Computed values

At the DFT (r2SCAN) level, Z phase (CrNNb) (+1% uniaxial strain along [001]) shows an average transverse strain of -0.165 %.
According to DFT (r2SCAN), ordered AlSb$_{0.5}$As$_{0.5}$ (P4/mmm) (+1.2% uniaxial strain along [110]) has an average transverse strain of -0.296 %.
According to hybrid DFT (HSE06), Ge5Si3 (R3m) (+2.4% uniaxial strain along [11-20]) has an average transverse strain of -0.447 %.
At the DFT (r2SCAN) level, ordered Si$_{0.5}$Ge$_{0.5}$ (P4$_3$22) (+2.4% uniaxial strain along [001]) shows an average transverse strain of -0.605 %.
At the DFT (r2SCAN) level, wurtzite indium monophosphide (P6$_3$mc) (+1.5% uniaxial strain along [1-100]) shows an average transverse strain of -0.394 %.
According to hybrid DFT (HSE06), barium fluosilicate (BaSiF$_6$) (R$\bar{3}$m) (+2% uniaxial strain along [0001]) has an average transverse strain of -0.447 %.
At the DFT (r2SCAN) level, AlBN$_2$ (R3m) (-1.5% uniaxial strain along [0001]) shows an average transverse strain of 0.229 %.
According to DFT (r2SCAN), ordered Mg$_{0.5}$Zn$_{0.5}$Hf$_{0.25}$Zr$_{1.75}$ (I4mm) (+1% uniaxial strain along [001]) has an average transverse strain of -0.402 %.
According to DFT (r2SCAN), wurtzite gallium mononitride (+2.4% uniaxial strain along [1-100]) has an average transverse strain of -0.575 %.
At the DFT (r2SCAN) level, hexagonal lanthanum sesquioxide (P$\bar{3}$m1) (+1.5% uniaxial strain along [11-20]) shows an average transverse strain of -0.611 %.
According to DFT (r2SCAN), YHf2N3 (P-3m1) (-2% uniaxial strain along [0001]) has an average transverse strain of 0.496 %.
According to hybrid DFT (HSE06), Cd$_3$Mg$_3$Se$_5$Te (P3m1) (-0.8% uniaxial strain along [0001]) has an average transverse strain of 0.241 %.
According to DFT (r2SCAN), the Fe-Ni compound Fe$_5$Ni (P4/mmm) (-1.5% uniaxial strain along [001]) (remark: not the ground state) has an average transverse strain of 0.569 %.
At the DFT (r2SCAN) level, the calcium lanthanum palladium arsenide CaLaPd$_2$As$_2$ (P$\bar{3}$m1) (+3.6% uniaxial strain along [11-20]) shows an average transverse strain of -1.218 %.
At the DFT (r2SCAN) level, ordered MgS$_{0.25}$Se$_{0.5}$Te$_{0.25}$ (P$\bar{4}$m2) (-0.8% uniaxial strain along [110]) shows an average transverse strain of 0.339 %.
According to hybrid DFT (HSE06), wurtzite CdTe (P63mc) (+1% uniaxial strain along [0001]) has an average transverse strain of -0.277 %.
According to DFT (r2SCAN), ordered Ti$_4$FeZn$_{0.5}$Cd$_{0.5}$ (I4/mmm) (-0.75% uniaxial strain along [001]) has an average transverse strain of 0.246 %.
At the DFT (r2SCAN) level, the scandium sulfide Sc$_3$S$_2$ (R$\bar{3}$m) (+1.2% uniaxial strain along [0001]) shows an average transverse strain of -0.339 %.
According to DFT (r2SCAN), the gallium aluminum arsenide GaAl$_2$As$_3$ (I$\bar{4}$m2) (-1% uniaxial strain along [001]) has an average transverse strain of 0.319 %.
According to DFT (r2SCAN), the calcium manganese phosphide CaMn$_2$P$_2$ (P$\bar{3}$m1) (+0.75% uniaxial strain along [0001]) has an average transverse strain of -0.164 %.
At the DFT (r2SCAN) level, the Hf-V-Pt compound Hf$_2$V$_3$Pt (R$\bar{3}$m) (-0.75% uniaxial strain along [0001]) shows an average transverse strain of 0.261 %.
According to DFT (r2SCAN), AsIn$_3$P$_2$ (P$\bar{3}$m1) (-0.5% uniaxial strain along [0001]) has an average transverse strain of 0.151 %.
According to DFT (r2SCAN), the Rh-Cd compound Rh$_5$Cd (P4/mmm) (+1.2% uniaxial strain along [110]) has an average transverse strain of -0.375 %.
At the DFT (r2SCAN) level, ordered Sc$_{0.25}$Ga$_{0.25}$Al$_{0.5}$N (P$\bar{4}$2m) (-1.5% uniaxial strain along [001]) shows an average transverse strain of 0.583 %.
According to DFT (PBEsol), FeOPdTe (P4/nmm) (-0.5% uniaxial strain along [110]) has an average transverse strain of 0.147 %.
At the DFT (r2SCAN) level, 3R-copper aluminum dioxide (+0.8% uniaxial strain along [11-20]) shows an average transverse strain of -0.135 %.
According to DFT (r2SCAN), 4H-SiC (P63mc) (+2.4% uniaxial strain along [11-20]) has an average transverse strain of -0.327 %.
According to DFT (r2SCAN), the Hf-Zr-Rh compound Hf$_2$ZrRh (P4/mmm) (+1.6% uniaxial strain along [110]) has an average transverse strain of -0.571 %.
At the DFT (r2SCAN) level, L10 titanium monoaluminide (-1% uniaxial strain along [001]) shows an average transverse strain of 0.308 %.
According to DFT (r2SCAN), AlGaNP (P3m1) (+3% uniaxial strain along [0001]) has an average transverse strain of -0.666 %.
According to DFT (r2SCAN), S$_2$TeZn$_3$ (I$\bar{4}$m2) (-1.5% uniaxial strain along [001]) has an average transverse strain of 0.528 %.
At the hybrid DFT (HSE06) level, LiScSn2O6 (R3) (-2.4% uniaxial strain along [0001]) shows an average transverse strain of 0.608 %.